Computed values

SevenNet-0 (machine-learned potential) predicts that Tl$_2$MnSnCl$_6$ (R$\bar{3}$) (remark: not the ground state) has a formation energy of -1.14 eV/atom.
r2SCAN meta-GGA gives a substitutional phosphorus impurity at the selenium site ($\mathrm{P_{Se}}$) (site 3 of 3) in Y$_6$AuSe$_5$ (C2/m) (x_P = 6.67%) a lattice constant a of 7.118 Å, a lattice constant b of 12.31 Å, a lattice constant c of 7.093 Å, a mean distance from the doped site to its 6 nearest neighbours of 2.826 Å and a change in volume per atom of -0.474 %.
r2SCAN meta-GGA gives LaNiGa (P6$_3$/mmc) a density of states within about 0.2 eV of the Fermi level of 0.905 states/eV per atom.
TASK gives a (100)-oriented Fe$_3$Pt$_2$Ni surface (C2/m) (12.8-Å-thick slab) a work function of 4.51 eV.
r2SCAN+D4 predicts that a neutral vacant indium site ($\mathrm{Va_{In}}$) (next to 3 As and 1 Sb) in ordered InAs$_{0.75}$Sb$_{0.25}$ (Pmm2) (relative to the pure elements, supercell of 32 atoms) (remark: doubtful: the k-mesh, or the interpolation on it, may be too coarse) has a formation energy of 3.11 eV.
HSE06 hybrid DFT predicts that Sc$_4$Pt$_2$CuZn (R$\bar{3}$m) (remark: doubtful: it includes the strain energy of another functional's geometry) has a formation energy of -0.92 eV/atom.
BEEF-vdW predicts that Sn (Pa$\bar{3}$) has a calculated band gap of 0.00 eV. In the lab, Sn (α (gray tin)) shows a band gap of 0.0 eV.
HSE06 hybrid DFT gives ordered Ge$_{0.75}$Si$_{0.25}$ (R$\bar{3}$) a density of states within about 0.4 eV of the Fermi level of 0.130 states/eV per atom.
MS1 predicts that a neutral vacant silver site ($\mathrm{Va_{Ag}}$) in V$_2$AgO$_6$ (P$\bar{1}$) (relative to the pure elements, supercell of 36 atoms) (remark: doubtful: it includes the strain energy of another functional's geometry) has a formation energy of 1.92 eV.
r2SCAN meta-GGA gives a neutral vacant iridium site ($\mathrm{Va_{Ir}}$) (4-fold site) in Y$_2$Ir$_3$CoGa$_4$ (P$\bar{4}$m2) (30-atom supercell) a mean outward shift of the defect site's first shell of neighbours of -0.362 Å and a largest shift of a host atom of 0.384 Å.
HSE06 hybrid DFT predicts that a (100)-oriented Ag$_2$HgSI$_2$ surface (Cmc2$_1$) (20.3-Å-thick slab) has a surface energy of 0.11 J/m2.
v2-sregTM predicts that As substituting for In in InTe (Fm-3m) (12.5% As) has a density of states within about 0.4 eV of the Fermi level of 0.443 states/eV per atom.
DFT (PBEsol) predicts that a neutral vacant manganese site ($\mathrm{Va_{Mn}}$) in MnPt$_5$P (P4/mmm) (relative to the pure elements, supercell of 28 atoms) has a formation energy of 2.25 eV.
DFT (PBEsol) gives Mg3RhAg2 (P-3m1) (remark: without LO-TO splitting) a highest zone-center phonon of 285 cm-1.
r2SCAN+SOC gives a neutral vacant palladium site ($\mathrm{Va_{Pd}}$) (12-fold site) in Pd$_5$HgSe (P4/mmm) (relative to the pure elements, supercell of 28 atoms) a formation energy of 1.16 eV.
PBEsol+DMFT predicts that Zn substituting for Cu in Ti4Cu2O (Fd-3m) (1 in 8) has a largest lasting moment of a d shell in the paramagnet of 0.459 μB and a largest instantaneous moment of a d shell of 1.696 μB.
DFT-LDA gives the (100) surface of Cd5OS4 (I-4m2) (6.1 Å film) (remark: doubtful: the cells may differ in a second way, such as a distortion that only some of them made, so their differences needn't come from the stated change) an electron affinity of 4.83 eV.
r2SCAN meta-GGA predicts that W substituting for Zr (site 1 of 3) in Zr10Si7 (P-31m) (1 in 30) has a lattice constant a of 8.073 Å, a lattice constant c of 5.640 Å, a mean distance from the doped site to its 8 nearest neighbours of 2.773 Å and a change in volume per atom of -1.150 %.
HSE03 predicts that a (100)-oriented ZrTi$_4$Ir surface (C2/m) (8.1-Å-thick slab) has a density of states within about 0.2 eV of the Fermi level of 0.783 states/eV per atom.
DFT (PBEsol) gives Y$_7$CoI$_{12}$ (R$\bar{3}$) an elastic constant C13 of 8.27 GPa, an elastic constant C33 of 22.64 GPa, an elastic constant C44 of 12.65 GPa and a Poisson's ratio (Hill average) of 0.204.
MS0 predicts that a substitutional lead impurity at the zinc site ($\mathrm{Pb_{Zn}}$) in tetragonal spinel ZnV$_2$O$_4$ (sublattice concentration 1/4) (remark: not the ground state) has a density of states within about 0.4 eV of the Fermi level of 0.324 states/eV per atom, a spin polarisation near the Fermi level of 99.99 %, a net spin moment of the cell of 16 μB and a largest spin moment on one atom of 1.938 μB.
r2SCAN+SOC gives a neutral Pt-on-Ge antisite (site 1 of 3) in Sr2PtZn3Ge4 (P-4m2) (30-atom cell) a density of states within about 0.4 eV of the Fermi level of 0.358 states/eV per atom.
r2SCAN meta-GGA predicts that Mg2CdZn5O8 (Pm) has a volume of 12.4 Å³/atom.
HSE12s predicts that CuAgHPS$_4$ (P1) (remark: doubtful: it includes the strain energy of another functional's geometry) has an energy of mixing from Ag2HPS4 and Cu2HPS4 in the P1 structure of -1.145 meV/atom.
r2SCAN meta-GGA gives BaAl$_3$GaO$_7$ (P6$_3$) a bulk modulus of 164 GPa.
HSE06 hybrid DFT gives a neutral strontium-on-cesium antisite ($\mathrm{Sr_{Cs}}$) in Cs$_2$SrMgBi$_2$ (P$\bar{4}$m2) (24-atom supercell) a calculated gap between filled and empty levels of 0.000 eV.
r2SCAN meta-GGA predicts that HfTa$_3$V$_8$ (P3m1) has a density of states within about 0.4 eV of the Fermi level of 1.205 states/eV per atom.
r2SCAN+rVV10 predicts that SnPb$_2$O$_4$ (P1) has an electron effective mass of 0.80 m_e.
SevenNet-l3i5 (machine-learned potential) predicts that RuAl$_5$ (I4/mcm) has an elastic constant C44 of 31.80 GPa and a Poisson's ratio (Hill average) of 0.374.
PBEsol0 predicts that HfTi$_2$SiO$_8$ (Cmmm) has an onset of strong absorption (10 per μm) of 5.092 eV, a reflectance at 589 nm of 13.62 %, a refractive index at 589 nm of 2.170, an extinction coefficient at 589 nm of 0.000, a refractive index at 193 nm of 2.232 and an extinction coefficient at 193 nm of 1.371.
rev-vdW-DF2 predicts that Tl2WCl4Br2 (C2/m) has a density of states within about 0.2 eV of the Fermi level of 1.083 states/eV per atom.
HSE06 hybrid DFT gives the (10-11) surface of Cr2Pd2C (R-3m) (9.6 Å film) (remark: doubtful: it includes the strain energy of another functional's geometry) a surface energy of -0.38 J/m2.